Calculated properties

formula, space group, system, theory, result, lab value
GeSe2, "P-3m1, #164", -, rVV10, density 5.421 g/cm³; mean distance to the nearest neighbour 2.636 Å; lattice constant a 3.713 Å; lattice constant c 5.913 Å; mean distance from the Ge site to its 6 nearest neighbours 2.636 Å, "GeSe2 (layered, α-GeS2 type, P21/c): density = 4.39 g/cm³"
Cd2AsF, R-3m, at 10 GPa, PBEsol, density 8.499 g/cm³; mean distance to the nearest neighbour 2.555 Å; mean distance from the Cd site to its first shell of neighbours 2.793 Å, -